With r²SCAN+rVV10, we obtain for the reaction BCl3 → BCl2* + Cl* (dissociative adsorption) on clean Cu(111) (0.88 nm² simulation cell) a Bader atomic charge Q(B) of the reacting atom in the transition-state structure of 1.19 e and a Bader atomic charge Q(Cl) of the reacting atom in the transition-state structure of -0.52 e.

With r²SCAN+rVV10, we obtain for the reaction BH3 → BH2* + H* (dissociative adsorption) on clean Mo(110) (1.12 nm² simulation cell) a Bader atomic charge Q(B) of the reacting atom in the transition-state structure of 0.61 e and a Bader atomic charge Q(H) of the reacting atom in the transition-state structure of -0.39 e.